Calculated properties

According to harmonic transition-state theory on optB88-vdW//rev-vdW-DF2, CHCCHCCH* dissociation into CHCCH* and CHC* on Mo(110) (remark: the same calculation in rev-vdW-DF2 missed its lab check on barriers; the barrier may be too low, as DFT didn't follow the whole path) has a base-10 logarithm of the forward reaction rate constant in s⁻¹ at 200 °C of 1.8, a base-10 logarithm of the forward reaction rate constant in s⁻¹ at 300 °C of 3.7, a base-10 logarithm of the forward reaction rate constant in s⁻¹ at 400 °C of 5.1 and a lg(k_rev/s⁻¹) at 300 °C, site-normalised, unit coverages of 0.5.
According to harmonic transition-state theory on r2SCAN+rVV10//rev-vdW-DF2, the reaction C2H4* → 2 CH2* on Ru(0001) (remark: the same calculation in rev-vdW-DF2 missed its lab check on barriers) has a base-10 logarithm of the forward reaction rate constant in s⁻¹ at 200 °C of 3.3, a base-10 logarithm of the forward reaction rate constant in s⁻¹ at 300 °C of 5.1, a base-10 logarithm of the forward reaction rate constant in s⁻¹ at 400 °C of 6.3, a lg(k_rev/s⁻¹) at 300 °C, site-normalised, unit coverages of 2.1 and a log10 of the reactive uptake coefficient per gas-surface collision at T = 300 °C of 0.0.